With PBE, we obtain for Cd4MgTe6Zn (space group Cm, #8) an electron band mass of 0.08 m₀.
With PBE+D3(BJ), we obtain for a 2D sheet of Br4CdHg (uniaxially strained in-plane by +0.8%, normal to a shortest lattice vector) an E_vac − E_CBM of 4.93 eV.
With HSE06@PBE, we obtain for GeSiO4 (space group C2221) (+3.6% shear strain between [010] and [100]) a computed VBM–CBM gap of 5.94 eV.
Calculations on GeSi3O8 (space group Pmmm) (-1% uniaxial strain along [001]) with CHGNet 0.3.0+D3(BJ) (machine-learned potential) yield a volume per atom of 8.2 A^3/atom.
With r2SCAN, we obtain for GaIn3 (space group Cmmm, #65) (-3% biaxial strain parallel to (100)) a lattice parameter along the a axis of 6.601 Å, a b-axis lattice constant of 9.304 Å, a c-axis length of 3.125 Å, a calculated density of 7.167 g/cm^3, a mean distance to the closest neighbouring atom of 3.125 Å and a minimum first-shell coordination distance d_min of In of 3.125 Å.
Calculations on In2NSb (space group Cm) (-3.6% uniaxial strain along [100]) with PBEsol yield a lattice parameter along the a axis of 12.72 Å, a b-axis lattice constant of 3.945 Å, a c-axis length of 7.380 Å, a calculated density of 6.643 g/cm^3, a mean distance to the closest neighbouring atom of 2.320 Å and a minimum first-shell coordination distance d_min of N of 2.150 Å.
With r²SCAN+D3(BJ), we obtain for AlB6N7 (space group Fmm2) a hole effective mass (harmonic mean over directions) of 1.133 m₀.
With HSE06@PBE, we obtain for As4Mg3Y2 (space group P-43m, #215) (-0.75% biaxial strain parallel to (001)) a computed minimum vertical band gap of 2.352 eV.
Calculations on WSSe (space group R3m) with PBE+D3(BJ) yield a volume per atom of 18.6 A^3/atom.
In experiments on unstrained CoO3Sr (perovskite, Pm-3m), the density is 5.605 g/cm³ (from unit-cell volume). Calculations on cubic perovskite CoO3Sr (-3% biaxial strain parallel to (001)) with PBEsol yield a calculated density of 6.137 g/cm^3, a mean distance to the closest neighbouring atom of 2.009 Å, a minimum first-shell coordination distance d_min of O of 1.832 Å, a distance from oxygen to the furthest atom in its first coordination sphere of 1.961 Å and an out-of-plane strain ε⊥ for the (001) orientation of 3.871 %.
Calculations on FeNiPt2 (space group P4/mmm, #123) (+3% biaxial strain parallel to (110)) with PBEsol yield an out-of-plane strain ε⊥ for the (110) orientation of -1.870 %.
Calculations on Bi2GeTe4 (space group R-3m, #166) (at a pressure of 3 GPa) with rev-vdW-DF2 yield a relative change in volume ΔV/V0 of -6.503 %.